1. MgWSiN4 [I-4]: r2SCAN meta-GGA magnetization M 0.00 μ_B/atom
2. AgBa2AsSe [P63/mmc, No. 194]: r²SCAN+rVV10 magnetization M 0.00 μ_B/atom
3. SrRu2P2 [I4/mmm]: r2SCAN meta-GGA magnetization M 0.00 μ_B/atom
4. ordered Ge0.125Si0.875C [P3m1, No. 156]: r²SCAN+rVV10 magnetization M 0.00 μ_B/atom
5. FrRb11O12C12N12 [C2, No. 5]: r²SCANh magnetization M 0.00 μ_B/atom
6. Ir5TiGa4O20 [Cmmm, No. 65]: r2SCAN meta-GGA magnetization M 0.03 μ_B/atom
7. Pt2HfSc [Fm-3m, No. 225]: r2SCAN meta-GGA magnetization M 0.00 μ_B/atom
8. BiKO3 [Cmcm, No. 63]: HSE06 hybrid DFT magnetization M 0.00 μ_B/atom
9. monoclinic GaTlS2 [C2/c, No. 15]: r2SCAN meta-GGA magnetization M 0.00 μ_B/atom
10. Pt4W [I4/m, No. 87]: r2SCAN meta-GGA magnetization M 0.00 μ_B/atom
11. GaY4Te3 [I-43m, No. 217]: r2SCAN meta-GGA magnetization M 0.00 μ_B/atom
12. KB4CN3 [P63/mmc]: r2SCAN meta-GGA magnetization M 0.00 μ_B/atom
13. Al8Cu3Ni [Pm-3m, No. 221]: r2SCAN meta-GGA magnetization M 0.00 μ_B/atom
14. K4Ti9Sb6Te6 [Pm]: r²SCAN+rVV10 (remark: the magnetic order is undecided) magnetization M 0.02 μ_B/atom
15. PtV8Si7As8 [P-4m2, No. 115]: r2SCAN meta-GGA (remark: the magnetic order is undecided) magnetization M 0.14 μ_B/atom
16. Bi2Hg2PtPd [P-1, No. 2]: r²SCAN+rVV10 magnetization M 0.00 μ_B/atom
17. ordered Sr0.5Ca0.5TiO3 [Cmcm, No. 63]: r2SCAN meta-GGA magnetization M 0.00 μ_B/atom
18. Pt3Zn [R-3m]: r2SCAN meta-GGA magnetization M 0.00 μ_B/atom
19. cubic antiperovskite BiSr3N: r2SCAN meta-GGA magnetization M 0.00 μ_B/atom
20. SnGa3Ni3 [P-3m1, No. 164]: r2SCAN meta-GGA magnetization M 0.00 μ_B/atom
21. tetragonal MnLiO2 [I41/amd, No. 141]: r²SCANh magnetization M 0.00 μ_B/atom
22. CsSc2NbS4 [P2/c]: r²SCAN+rVV10 magnetization M 0.00 μ_B/atom
23. Cs7AsTe2 [P2/m, No. 10]: r²SCAN+rVV10 magnetization M 0.00 μ_B/atom
24. In2CaRb2Cs2As4 [Pccm, No. 49]: r²SCAN+rVV10 magnetization M 0.00 μ_B/atom
25. Cr9Te16 [P-3m1, No. 164]: r²SCAN+rVV10 (remark: the magnetic order is undecided) magnetization M 0.00 μ_B/atom
26. InMoNbB2 [Pmmn, No. 59]: r²SCAN+rVV10 magnetization M 0.00 μ_B/atom
27. SnF3 [C2/c, No. 15]: r2SCAN meta-GGA magnetization M 0.00 μ_B/atom
28. perovskite KMgF3 [Pm-3m]: r²SCAN+rVV10 magnetization M 0.00 μ_B/atom
29. Ta5C3N [Cm, No. 8]: r2SCAN meta-GGA magnetization M 0.00 μ_B/atom
30. NiMn4Sb2 [I4/mcm, No. 140]: r2SCAN meta-GGA magnetization M 2.29 μ_B/atom
31. Pt4Ni [C2/m, No. 12]: r2SCAN meta-GGA magnetization M 0.00 μ_B/atom
32. In9RbAs8Te2 [P-4m2, No. 115]: r²SCAN+rVV10 magnetization M 0.00 μ_B/atom